| compound | case | method | remark | removal energy (at the easiest site found, with any ligands taken from the surface) [eV] |
|---|---|---|---|---|
| initially bare Rh(111), after adsorbing 16.1 F per nm² | removal of one surface atom as RhF(g), 0.75 nm² cell | rev-vdW-DF2//r²SCAN+rVV10 | not checked against measurements; a rebuilt layer, which a real surface needn't reach; an upper bound; r2SCAN+rVV10's magnetism here may be an artefact | 5.02 |